## CuRhLa (No. 74)
DFT-r2SCAN results
modulus of elasticity in shear: 26 GPa
Young's modulus E: 71 GPa

## BeZnO<sub>2</sub> (No. 122)
DFT-r2SCAN results
modulus of elasticity in shear: 89 GPa
Young's modulus E: 229 GPa

## V6Mo (R-3)
DFT-r2SCAN results
modulus of elasticity in shear: 46 GPa
Young's modulus E: 128 GPa

## Hf2Pd (I4/mmm)
DFT-r2SCAN results
modulus of elasticity in shear: 58 GPa
Young's modulus E: 153 GPa

## Bi<sub>2</sub>Ca (No. 63)
DFT-r2SCAN results
modulus of elasticity in shear: 19 GPa
Young's modulus E: 50 GPa

## NbCrO<sub>5</sub> (No. 85)
r2SCAN+U+rVV10 results
modulus of elasticity in shear: 49 GPa
Young's modulus E: 110 GPa

## ZrBa<sub>3</sub>F<sub>10</sub> (No. 63)
DFT-r2SCAN results
modulus of elasticity in shear: 27 GPa
Young's modulus E: 71 GPa

## Sc3ZnN (Pm-3m)
DFT-r2SCAN results
modulus of elasticity in shear: 92 GPa
Young's modulus E: 217 GPa

## GaCoMn (No. 107)
DFT-r2SCAN results
modulus of elasticity in shear: 71 GPa
Young's modulus E: 186 GPa

## Zn<sub>2</sub>LiRbO<sub>3</sub> (No. 136)
DFT-r2SCAN results
modulus of elasticity in shear: 38 GPa
Young's modulus E: 98 GPa

## P<sub>4</sub>S<sub>3</sub> (phosphorus sesquisulfide) (No. 62)
r2SCAN+rVV10 results
modulus of elasticity in shear: 6 GPa
Young's modulus E: 15 GPa

## TiCrAs (P-62m)
DFT-r2SCAN results
modulus of elasticity in shear: 74 GPa
Young's modulus E: 183 GPa

## InNb<sub>5</sub> (No. 65)
DFT-r2SCAN results
modulus of elasticity in shear: 58 GPa
Young's modulus E: 155 GPa

## CoTcGe<sub>4</sub> (No. 140)
DFT-r2SCAN results
modulus of elasticity in shear: 75 GPa
Young's modulus E: 194 GPa

## TlICl<sub>4</sub> (No. 140)
DFT-r2SCAN results
modulus of elasticity in shear: 5 GPa
Young's modulus E: 12 GPa

## GaZr<sub>2</sub>N (No. 194)
DFT-r2SCAN results
modulus of elasticity in shear: 99 GPa
Young's modulus E: 244 GPa

## Ca<sub>3</sub>Si<sub>2</sub>O<sub>7</sub> (tricalcium disilicate) (No. 14)
DFT-r2SCAN results
modulus of elasticity in shear: 48 GPa
Young's modulus E: 123 GPa

## Sn<sub>2</sub>Bi<sub>2</sub>Se<sub>5</sub> (No. 164)
r2SCAN+rVV10 results
modulus of elasticity in shear: 24 GPa
Young's modulus E: 59 GPa

## 1T-titanium diselenide
DFT-r2SCAN results
modulus of elasticity in shear: 19 GPa
Young's modulus E: 46 GPa

## Re<sub>4</sub>PrSi<sub>2</sub> (No. 65)
DFT-PBEsol results
modulus of elasticity in shear: 110 GPa
Young's modulus E: 274 GPa

## Si<sub>5</sub>O(PO<sub>4</sub>)<sub>6</sub> (silicon oxide phosphate) (No. 148)
r2SCAN+rVV10 results
modulus of elasticity in shear: 72 GPa
Young's modulus E: 170 GPa

## PtLi<sub>2</sub>O<sub>2</sub> (No. 71)
DFT-r2SCAN results
modulus of elasticity in shear: 48 GPa
Young's modulus E: 124 GPa

## Nb<sub>5</sub>TiC<sub>4</sub> (No. 12)
DFT-r2SCAN results
modulus of elasticity in shear: 115 GPa
Young's modulus E: 296 GPa

## Sc<sub>6</sub>SbSe<sub>4</sub> (No. 63)
DFT-PBEsol results
modulus of elasticity in shear: 40 GPa
Young's modulus E: 104 GPa